DFT results

compound; space group; case; method; volume [Å³/atom]
Ba4Ge3O10; I4/mmm; -0.75% uniaxial strain along [110]; DFT (r2SCAN); 13.1
SrCuYS3; Cmcm, no. 63; -; hybrid DFT (HSE06); 21.8
Nb6GaBi; Pm-3; -; DFT (PBEsol); 17.8
CuHg2GaTe2S2; P1, no. 1; -; DFT (PBEsol); 25.6
Ir2CoAl3; P4/mmm, no. 123; -; DFT-LDA; 12.5
La2AgIn3; P3m1, no. 156; at 1.5 GPa; DFT (PBEsol); 26.0
Sc3RhIn2; P4/mmm, no. 123; -; DFT (r2SCAN); 20.4
Ti2Ta2SeS; Imma, no. 74; -; DFT-LDA; 16.7